First-principles data

| formula | system | theory | remark | result |
|---|---|---|---|---|
| ordinary Si–O bond near the interface between the SiO2 film and Si0.5Ge0.5(001) strained to match Si | 0.8 Å into the amorphous SiO2 from interface 1, total charge 0, reaction: among the atoms of Si-O + H2O, a step that breaks O-H and forms Si-O, Si-O and O-H | r2SCAN+rVV10 | one path at one site in one model; not checked against measurements | E_IS relative to neutral site + H2O(g) -0.49 eV; final-state energy, E_FS, with the bare neutral site and H2O in the gas phase as the energy zero 0.84 eV |
| SiO2/Si(001) structure after nitridation | Si atom (bonded to 1 Cl at 2.06 Å and 3 Si at 2.34 to 2.39 Å; bonded to the added Cl; 1.4 Å into the Si from the interface) at a Si dangling bond (backed by three Si) with added Cl (charge 0; 0.4 Å into the Si from the interface) in a stack | PBEsol ΔSCF on HSE06 geometries | atoms' shifts narrowly missed their lab check; one small model of the interface; the frozen core made Si's shifts 12% too large in test molecules | Si 2p XPS chemical shift from the mean binding energy inside the defect-free silicon 0.77 eV; Si 2p initial-state shift with respect to the average binding energy in the interior of the silicon without the defect 0.56 eV; screening contribution to the Si 2p binding-energy shift with respect to the average inside the silicon without the defect 0.21 eV |
| hydroxyl-terminated monoclinic-phase ZrO2(001) carrying 7.5 bridging OH groups per nm², after 5.6 OH groups per nm² were each replaced by one Cl | removal of one surface atom as ZrCl4(g), periodic surface cell, 1.07 nm² in area | HSE06//r2SCAN+rVV10 | not checked against measurements; an upper bound | E_removal (easiest site found, any ligands from the surface) 2.18 eV |
| atomic S on the Sc-terminated ScSi(010) surface | axes c < a < b, 1.7 S atoms/nm², most stable site | BEEF-vdW on rescaled rev-vdW-DF2 geometries | the same calculation in rev-vdW-DF2 missed its lab check on pure metals | adsorption energy E_ad of sulfur with μ_S = E(H2S) − E(H2) (gas-phase molecules, E_ad < 0 exothermic) -2.15 eV |